Calculated properties

Formula & Theory & Remark & Substitutional scandium energy relative to the most stable scandium state there [eV] & Energy of substitutional Sc paired with an Rh-site vacancy, relative to the lowest-energy Sc state there [eV] \\
\hline
Sc diffusion along the Σ11 (113)[1-10] symmetric tilt grain boundary in fcc Rh & RPBE & the same calculation in r2SCAN missed its lab check & 0.00 & 0.71 \\